{"compound": "monoclinic ZrO2", "system": "substitutional Tc impurity at the Zr site, charge -1, spin 1, about C1 symmetry, nucleus: O with 1 Tc at 2.00 Å and 2 Zr at 2.06 to 2.10 Å, 2.0 Å from the atom with the most spin", "method": "PBEsol on HSE06 geometries", "isotropic ¹⁷O hyperfine coupling a [MHz]": -0.78, "axial ¹⁷O hyperfine coupling b (A∥ = a + 2b) [MHz]": -3.28, "quadrupole coupling eQVzz/h of ¹⁷O [MHz]": -2.37, "net spin on the atom (in its Voronoi cell) [electrons]": 0.081}
{"compound": "ordered Hf0.5Zr0.5O2", "space_group": "Pc", "system": "W–N complex (W_Hf–N_O), polar orthorhombic phase, Hf and Zr in alternate (001) planes, charge 0, spin 1/2, on the O site with 2 Hf and 1 Zr at a mean 2.11 Å, about C1 symmetry, nucleus: O with 1 W at 2.01 Å, 1 Hf at 2.05 Å and 1 Zr at 2.19 Å, 2.01 Å from the atom with the most spin", "method": "DD-PBE0 on HSE06 geometries", "isotropic ¹⁷O hyperfine coupling a [MHz]": 1.99, "axial ¹⁷O hyperfine coupling b (A∥ = a + 2b) [MHz]": -4.81, "net spin on the atom (in its Voronoi cell) [electrons]": 0.043}
{"compound": "m-HfO2", "system": "Sr–S complex (Sr_Hf–S_O), charge -1, spin 1/2, on the O site with 3 Hf at a mean 2.08 Å, about C1 symmetry, nucleus: O with 3 Hf at 2.09 to 2.15 Å, 2.56 Å from the atom with the most spin", "method": "DFT-HSE06", "remark": "this charge is never the stable one", "isotropic ¹⁷O hyperfine coupling a [MHz]": -10.2, "axial ¹⁷O hyperfine coupling b (A∥ = a + 2b) [MHz]": -6.17, "net spin on the atom (in its Voronoi cell) [electrons]": 0.037, "net s spin on the atom (in its PAW sphere) [electrons]": 0.001, "net p spin on the atom (in its PAW sphere) [electrons]": 0.029}
{"compound": "cubic Y2O3", "space_group": "Ia-3", "system": "Zr on Y's site next to a vacancy of Y, charge -1, spin 1/2, on the Y site with 6 O at a mean 2.28 Å and the Y site with 6 O at a mean 2.28 Å, about C1 symmetry, nucleus: O with 3 Y at 2.15 to 2.20 Å, 3.19 Å from the atom with the most spin", "method": "DD-PBE0 on HSE06 geometries", "remark": "this charge is never the stable one", "isotropic ¹⁷O hyperfine coupling a [MHz]": -3.01, "axial ¹⁷O hyperfine coupling b (A∥ = a + 2b) [MHz]": -3.57, "quadrupole coupling eQVzz/h of ¹⁷O [MHz]": -1.43, "net spin on the atom (in its Voronoi cell) [electrons]": 0.020}
{"compound": "α-Al2O3", "space_group": "R-3c", "system": "substitutional Au impurity at the Al site, charge -1, spin 1/2, about C1 symmetry, nucleus: O with 3 Al at 1.80 to 1.94 Å and 1 Au at 2.05 Å, 2.05 Å from the atom with the most spin", "method": "r²SCAN on HSE06 geometries", "remark": "in a test radical the isotropic part was over 25% off the all-electron value", "isotropic ¹⁷O hyperfine coupling a [MHz]": -52.1, "axial ¹⁷O hyperfine coupling b (A∥ = a + 2b) [MHz]": -21.6}
{"compound": "hexagonal La2O3", "space_group": "P-3m1", "system": "vacancy–Ge complex (V_O–Ge_La), charge 0, spin 1/2, on the O site with 4 La at a mean 2.39 Å, about Cs symmetry, nucleus: O with 1 Ge at 1.91 Å and 3 La at 2.49 to 2.64 Å, 1.91 Å from the atom with the most spin, mean of 2 alike", "method": "DFT-HSE06", "remark": "this charge is never the stable one", "isotropic ¹⁷O hyperfine coupling a [MHz]": -4.43, "axial ¹⁷O hyperfine coupling b (A∥ = a + 2b) [MHz]": -7.98, "quadrupole coupling eQVzz/h of ¹⁷O [MHz]": -3.75, "field-gradient asymmetry η": 0.17, "net spin on the atom (in its Voronoi cell) [electrons]": 0.049, "net s spin on the atom (in its PAW sphere) [electrons]": 0.001}
{"compound": "antiferrodistortive SrTiO3", "system": "substitutional Co impurity at the Ti site, charge +1, spin 1, about C1 symmetry, nucleus: O with 1 Co at 1.76 Å, 1 Ti at 2.25 Å and 4 Sr at 2.68 to 2.81 Å, 1.76 Å from the atom with the most spin", "method": "r²SCAN on HSE06 geometries", "remark": "a lower, rearranged state exists; some of the distortion may be the host's own; in a test radical the isotropic part was over 25% off the all-electron value", "isotropic ¹⁷O hyperfine coupling a [MHz]": -18.4, "axial ¹⁷O hyperfine coupling b (A∥ = a + 2b) [MHz]": 13.5}
{"compound": "monoclinic Ga2O3", "system": "Fe–C complex (Fe_Ga–C_O), charge +1, spin 2, on the Ga site with 6 O at a mean 2.00 Å and the O site with 3 Ga at a mean 1.87 Å, about Cs symmetry, nucleus: O with 2 Ga at 1.84 to 1.95 Å and 1 Fe at 1.93 Å, 1.93 Å from the atom with the most spin, mean of 2 alike", "method": "r²SCAN on HSE06 geometries", "remark": "may be spin-contaminated; in a test radical the isotropic part was over 25% off the all-electron value", "isotropic ¹⁷O hyperfine coupling a [MHz]": -18.9, "axial ¹⁷O hyperfine coupling b (A∥ = a + 2b) [MHz]": 2.28}
{"compound": "HfSiO4", "space_group": "I41/amd", "system": "vacancy of Si, charge +2, spin 2, about Cs symmetry, nucleus: O with 2 Hf at 2.08 to 2.13 Å and 1 O at 2.20 Å, with the most spin", "method": "DD-PBE0 on HSE06 geometries", "remark": "a lower, rearranged state exists; the state is in doubt", "isotropic ¹⁷O hyperfine coupling a [MHz]": -13.8, "axial ¹⁷O hyperfine coupling b (A∥ = a + 2b) [MHz]": -32.4, "quadrupole coupling eQVzz/h of ¹⁷O [MHz]": -15.1, "net spin on the atom (in its Voronoi cell) [electrons]": 0.873}
{"compound": "rock-salt MgO", "system": "vacancy–F complex (V_Mg–F_O), charge 0, spin 1/2, about C4v symmetry, nucleus: O with 5 Mg at 2.14 to 2.23 Å, with the most spin", "method": "DFT-HSE06", "remark": "HSE06, which gave the structure, may spread the hole too far", "isotropic ¹⁷O hyperfine coupling a [MHz]": -47.2, "axial ¹⁷O hyperfine coupling b (A∥ = a + 2b) [MHz]": -116, "quadrupole coupling eQVzz/h of ¹⁷O [MHz]": -14.6, "field-gradient asymmetry η": 0.00, "net spin on the atom (in its Voronoi cell) [electrons]": 0.783, "net s spin on the atom (in its PAW sphere) [electrons]": 0.012}
{"compound": "α-quartz SiO2", "space_group": "P3221", "system": "Cd on Si's site, charge -1, spin 1/2, about C1 symmetry, nucleus: O with 1 Si at 1.57 Å and 1 Cd at 2.05 Å, 2.97 Å from the atom with the most spin", "method": "DD-PBE0 on HSE06 geometries", "isotropic ¹⁷O hyperfine coupling a [MHz]": -5.41, "axial ¹⁷O hyperfine coupling b (A∥ = a + 2b) [MHz]": -2.33, "net spin on the atom (in its Voronoi cell) [electrons]": 0.011}
{"compound": "rutile TiO2", "space_group": "P42/mnm", "system": "vacancy–Mg complex (V_O–Mg_Ti), charge -1, spin 1/2, about C1 symmetry, nucleus: O with 3 Ti at 1.88 to 2.05 Å, 2.05 Å from the atom with the most spin, mean of 2 alike", "method": "r²SCAN on HSE06 geometries", "remark": "in a test radical the isotropic part was over 25% off the all-electron value", "isotropic ¹⁷O hyperfine coupling a [MHz]": 3.15, "axial ¹⁷O hyperfine coupling b (A∥ = a + 2b) [MHz]": -1.63}
{"compound": "wurtzite ZnO", "space_group": "P63mc", "system": "substitutional Os impurity at the Zn site, charge +1, spin 3/2, about Cs symmetry, nucleus: O with 3 Zn at 2.00 to 2.03 Å and 1 Os at 2.09 Å, 2.09 Å from the atom with the most spin", "method": "PBEsol on HSE06 geometries", "remark": "the ground state is unsure", "isotropic ¹⁷O hyperfine coupling a [MHz]": -0.96, "axial ¹⁷O hyperfine coupling b (A∥ = a + 2b) [MHz]": -2.49, "quadrupole coupling eQVzz/h of ¹⁷O [MHz]": -2.66, "net spin on the atom (in its Voronoi cell) [electrons]": 0.066}